Compound  Space group  System  Theory  Change of the cell's net moment with one Si atom added [μB]
Ta3AlC  Cmcm  interstitial Si  r2SCAN  0.00
La9Ni5O19  Fmm2  interstitial Si atom (Si_i)  r2SCAN+U  2
ZrTa2C  Cmmm  interstitial Si  r2SCAN  0.00
Ca4CuPd3  Pmm2  interstitial Si atom (Si_i)  r2SCAN  0.00